Computed values

Q: What does HSE06 hybrid DFT give for an O vacancy with added H near the interface of amorphous Al2O3 on amorphous InGaZnO4 (6.6 Å into the amorphous InGaZnO4 from interface 2) (remark: one site in one model; includes a wider rearrangement of the stack; the passivant doesn't stay bonded at the defect; not checked against measurements)?
A: The binding energy (positive if bound) relative to interstitial H 4.7 Å into the amorphous InGaZnO4 (Fermi level at the CBM of amorphous InGaZnO4) is -0.39 eV.